First-principles data

Crystal; Symmetry; System; Method; Remark; Result
monoclinic ZrO2; P21/c; substitutional Ag on the Zr site (Ag_Zr); hybrid DFT (HSE06); -; 300 K emission peak width (FWHM) for capture of a VBM hole by the -3 charge state 0.66 eV
cubic BAs; F-43m; Sb on B's site; DD-RSH-CAM; -; 300 K emission peak width (FWHM) for capture of a VBM hole by the +1 charge state 0.17 eV
zinc-blende AlSb; -; Ta interstitial defect (Ta_i); DD-RSH-CAM; "a lower state may be missing; this method missed its lab check on levels"; 300 K emission peak width (FWHM) for capture of a VBM hole by the 0 charge state 0.21 eV
BN; F-43m; Ti on B's site; DD-RSH-CAM; this method missed its lab check on levels; 300 K emission peak width (FWHM) for capture of a VBM hole by the 0 charge state 0.63 eV
orthorhombic Si2CN4; Aea2; substitutional Al on the Si site (Al_Si); DD-RSH-CAM; "a lower state may be missing; this method missed its lab check on levels"; free-to-bound emission linewidth at 300 K (electron capture in charge state 0) 0.62 eV
fluorite CaF2; -; substitutional S on the F site (S_F); hybrid DFT (HSE06); not checked against measurements; 300 K emission peak width (FWHM) for capture of a VBM hole by the -1 charge state 0.73 eV
B-Ta2O5; -; substitutional Cl on the O site (Cl_O), on the 4e site with 2 Ta neighbours at a mean 1.91 Å; DD-RSH-CAM; this method missed its lab check on levels; 300 K emission peak width (FWHM) for capture of a VBM hole by the 0 charge state 0.64 eV
zinc-blende Ge0.5Si0.5; F-43m; substitutional H on the Ge site (H_Ge); DD-RSH-CAM; -; free-to-bound emission linewidth at 300 K (electron capture in charge state 0) 0.29 eV
2H-MoTe2; -; substitutional P on the Mo site (P_Mo); hybrid DFT (HSE06); this method missed its lab check on levels; 300 K emission peak width (FWHM) for capture of a VBM hole by the -1 charge state 0.17 eV
ferroelectric orthorhombic HfO2; -; W interstitial defect (W_i); DD-RSH-CAM; "a lower state may be missing; this method missed its lab check on levels"; free-to-bound emission linewidth at 300 K (electron capture in charge state +4) 0.69 eV
cubic AlP; -; Fe interstitial defect (Fe_i); hybrid DFT (HSE06); "a lower state may be missing; this method missed its lab check on levels"; free-to-bound emission linewidth at 300 K (electron capture in charge state +2) 0.27 eV
monoclinic Al7BN8; Cm; substitutional Zr on the Al site (Zr_Al), an ordered alloy, on the 4b site with 4 N neighbours at a mean 1.90 Å; hybrid DFT (HSE06); this method missed its lab check on levels; 300 K emission peak width (FWHM) for capture of a VBM hole by the 0 charge state 0.70 eV
CuAu-ordered GaAlAs2; P-4m2; Ir on Al's site, an ordered alloy; DD-RSH-CAM; a lower state may be missing; free-to-bound emission linewidth at 300 K (electron capture in charge state +1) 0.28 eV
rhombohedral TiBaO3; R3m; substitutional In on the Ba site (In_Ba); hybrid DFT (HSE06); "a charge may not be stable; this method missed its lab check on levels"; 300 K emission peak width (FWHM) for capture of a VBM hole by the 0 charge state 0.64 eV
rutile GeO2; P42/mnm; substitutional N on the O site (N_O); hybrid DFT (HSE06); not checked against measurements; 300 K emission peak width (FWHM) for capture of a VBM hole by the -1 charge state 0.73 eV
α-quartz SiO2; P3221; C on Si's site; hybrid DFT (HSE06); a charge may not be stable; free-to-bound emission linewidth at 300 K (electron capture in charge state +1) 1.11 eV